Calculated properties

We ran r2SCAN+rVV10 on the reaction Si-H + HCl → Si-Cl + H2 of one molecule with one Si-H bond in silicon-rich hydrogenated amorphous silicon nitride (SiN:H) with 13% H (modelled as Si52N56H16) (at one 1.48 Å bond picked for a low transition state, with the attacked Si bonded to 1 H and 3 N, and the leaving H to 1 Si, in the product) (remark: the glass is a bond-switching model) and found that its Bader charge of the attacked Si is 3.05 e and its Bader charge of the molecule's Cl is -0.77 e.
We ran r2SCAN+rVV10 on the reaction Si-O + H2S → Si-SH + H-O of one molecule with one Si-O bond in porous organosilicate glass (SiCOH) with a CH3:Si ratio of 2:3 (Si₂₇C₁₈O₄₅H₅₄ model) (TS, one typical site with d(Si–O) = 1.62 Å and ∠Si–O–Si = 141° before reaction, attacked Si bound to 3 O + 1 C, leaving O to 2 Si) (remark: the glass is a bond-switching model) and found that its Bader charge of the attacked Si is 3.00 e, its Bader charge of the leaving O is -1.54 e, its Bader charge of the molecule's S is -0.54 e and its Bader charge of the transferred H is 0.63 e.
When the reaction Si-H + HBr → Si-Br + H2 of one molecule with one Si-H bond in hydrogenated amorphous SiCN with 21 atomic percent hydrogen (simulated as Si₄₆N₃₂C₂₆H₂₈) (at one 1.49 Å bond picked for a low transition state, with the attacked Si bonded to H at 1.49, N at 1.81, C at 1.94 and C at 2.13 Å, and the leaving H to 1 Si, in the product) is calculated with r2SCAN+rVV10 (remark: the glass is a bond-switching model), the Bader charge of the attacked Si is 2.59 e and the Bader charge of the molecule's Br is -0.68 e.
When the reaction Si-O + CH3OH → Si-OCH3 + H-O of one molecule with one Si-O bond in SiO₂ glass with six Si atoms per OH group (represented by Si₃₆O₇₅H₆) (after reaction at a typical 1.64 Å bond between the Si under attack (4 O neighbors) and the leaving O (2 Si neighbors, bond angle 132°)) is calculated with r2SCAN+rVV10 (remark: the glass is a bond-switching model), the Bader charge of the attacked Si is 3.26 e, the Bader charge of the leaving O is -1.48 e, the Bader charge of the molecule's O is -1.43 e and the Bader charge of the transferred H is 0.67 e.